## H_i in the interfacial region of SiO₂ on Si(001), 1.2 Å into the Si from interface 1, bonded to 2 Si at charge +1, bonded to 1 Si at charge -1
HSE06 results
remark: one site in one model; shallow levels aren't counted
stable charge with the Fermi level at the VBM of Si: 1 e
stable charge with the Fermi level at the CBM of Si: -1 e

## V_O–F complex near the Si(001)/Si₄O₅N₂ interface, 1.5 Å into the amorphous Si4O5N2 from interface 1
r²SCAN results
remark: one site in one model; shallow levels aren't counted; the passivant doesn't stay bonded at the defect
stable charge with the Fermi level at the VBM of Si: 1 e
stable charge with the Fermi level at the CBM of Si: -1 e

## N vacancy complexed with OH near the Si₃N₄-Si(001) interface, 0.1 Å into the Si from interface 1
HISS results
remark: one site in one model; shallow levels aren't counted; the passivant doesn't stay bonded at the defect
stable charge with the Fermi level at the VBM of Si: 2 e
stable charge with the Fermi level at the CBM of Si: 0.00 e